DFT results

formula, space group, experimental value, method, result
La2Pd3Si5, Ibam, -, DFT (r2SCAN), D_calc 6.77 g/cm³; signed distance to the hull of all other phases (positive above) -30 meV/atom; cohesive energy (E_coh) 5.22 eV atom⁻¹; N(EF) 0.26 per eV per atom
ordered Sn₀.₂₅Ge₀.₅Si₀.₂₅, No. 122, -, DFT (r2SCAN), D_calc 4.92 g/cm³; signed distance to the hull of all other phases (positive above) 38 meV/atom; cohesive energy (E_coh) 3.88 eV atom⁻¹
alpha-cesium tetraiodocadmate, -, -, r²SCAN+rVV10, D_calc 4.43 g/cm³; signed distance to the hull of all other phases (positive above) -5 meV/atom; cohesive energy (E_coh) 2.59 eV atom⁻¹
VTaCu₄Li₂S₈, No. 111, -, hybrid DFT (HSE06), D_calc 3.43 g/cm³; signed distance to the hull of all other phases (positive above) 13 meV/atom
BeB₂S₄, No. 82, -, DFT (r2SCAN), D_calc 2.66 g/cm³; signed distance to the hull of all other phases (positive above) 35 meV/atom; cohesive energy (E_coh) 4.67 eV atom⁻¹
NbTiO₄, No. 7, -, r²SCAN+U, D_calc 5.01 g/cm³; signed distance to the hull of all other phases (positive above) -13 meV/atom
Zr₃GeN₂, No. 194, -, DFT (r2SCAN), D_calc 7.14 g/cm³; signed distance to the hull of all other phases (positive above) 102 meV/atom; cohesive energy (E_coh) 6.58 eV atom⁻¹; N(EF) 0.30 per eV per atom
BaB3N3F2, P-3, -, r²SCAN+rVV10, D_calc 3.66 g/cm³; signed distance to the hull of all other phases (positive above) 38 meV/atom; cohesive energy (E_coh) 6.43 eV atom⁻¹
ZrGeTe, P4/nmm, "density = 7.51 g/cm³ (tetragonal, directly measured, not X-ray)", DFT (r2SCAN), D_calc 6.76 g/cm³; signed distance to the hull of all other phases (positive above) -49 meV/atom; cohesive energy (E_coh) 4.84 eV atom⁻¹; N(EF) 0.22 per eV per atom
Mo₄TiN₃, No. 11, -, DFT (r2SCAN), D_calc 8.61 g/cm³; cohesive energy (E_coh) 5.91 eV atom⁻¹; N(EF) 0.468 per eV per atom
Mg2ZrS3, P-3m1, -, r²SCAN+rVV10, D_calc 3.75 g/cm³; signed distance to the hull of all other phases (positive above) 145 meV/atom; cohesive energy (E_coh) 4.76 eV atom⁻¹; N(EF) 0.17 per eV per atom
TaHg₄Bi₂F₁₂, No. 1, -, DFT (r2SCAN), D_calc 7.51 g/cm³; signed distance to the hull of all other phases (positive above) 37 meV/atom; cohesive energy (E_coh) 3.64 eV atom⁻¹; N(EF) 0.05 per eV per atom
germanium disulfide (GeS₂), No. 115, "GeS2 (orthorhombic, Fdd2): density = 2.94 g/cm³ (287 K); GeS2 (phase not stated): cohesive energy = 3.63 eV per atom (heats of formation)", DFT (r2SCAN), D_calc 3.17 g/cm³; signed distance to the hull of all other phases (positive above) 46 meV/atom; cohesive energy (E_coh) 3.62 eV atom⁻¹
NH4AlGeO4, Cc, -, DFT (r2SCAN), D_calc 2.74 g/cm³; signed distance to the hull of all other phases (positive above) 0 meV/atom; cohesive energy (E_coh) 4.52 eV atom⁻¹
Re₄Ta₅Ti, No. 123, -, DFT (r2SCAN), D_calc 17.33 g/cm³; signed distance to the hull of all other phases (positive above) -3 meV/atom; cohesive energy (E_coh) 7.83 eV atom⁻¹; N(EF) 0.32 per eV per atom
Ni₂Ge₃O₈, No. 12, -, r²SCAN+U, D_calc 5.79 g/cm³; signed distance to the hull of all other phases (positive above) 78 meV/atom
FeSbO₃, No. 62, -, r²SCAN+U, D_calc 6.36 g/cm³; signed distance to the hull of all other phases (positive above) 184 meV/atom
Ta₃Rh₅BiSm₄Na₃O₂₄, No. 11, -, DFT (r2SCAN), D_calc 8.14 g/cm³; signed distance to the hull of all other phases (positive above) 26 meV/atom
ThZnF₆, No. 166, -, DFT (r2SCAN), D_calc 7.24 g/cm³; signed distance to the hull of all other phases (positive above) 166 meV/atom; cohesive energy (E_coh) 5.16 eV atom⁻¹
V₂BrClF₄, No. 10, -, r²SCAN+U+rVV10, D_calc 3.12 g/cm³; signed distance to the hull of all other phases (positive above) 33 meV/atom
MgSnN2, I-42d, -, r²SCAN+rVV10, D_calc 5.13 g/cm³; signed distance to the hull of all other phases (positive above) 21 meV/atom; cohesive energy (E_coh) 4.24 eV atom⁻¹
InC₃Te, No. 174, -, rev-vdW-DF2, D_calc 4.53 g/cm³; signed distance to the hull of all other phases (positive above) 15 meV/atom; N(EF) 0.00 per eV per atom
CsB2C12, P6/m, -, DFT (r2SCAN), D_calc 2.07 g/cm³; signed distance to the hull of all other phases (positive above) 70 meV/atom; cohesive energy (E_coh) 6.99 eV atom⁻¹; N(EF) 0.17 per eV per atom
Ir₃Si₂, No. 167, "Ir3Si2 (hexagonal, P63/mmc): density = 15.22 g/cm³", DFT (r2SCAN), D_calc 14.70 g/cm³; signed distance to the hull of all other phases (positive above) 227 meV/atom; cohesive energy (E_coh) 6.59 eV atom⁻¹; N(EF) 0.49 per eV per atom